Simulation summary

crystal & system & method & remark & energy of this stacking minus that of AbBcA BcCaB stacking [meV per unit cell] & interlayer spacing d (between the facing atomic planes) [Å] & electrostatic potential offset between vacuum plateaus (top minus bottom) [mV] \\
\hline
a bilayer of α-In2Se3-type In2Te3 (fourfold side down) midway between AbBcA BcCaB and AbBcA CaAbC stacking & sites lettered from the bottom, anions in capitals & r2SCAN+rVV10 & not checked against measurements; rough, as the gap is nearly or fully closed; a layer's own planes slip at some shifts, so it may keep its form only by symmetry & 28.86 & 3.480 & -1853.4 \\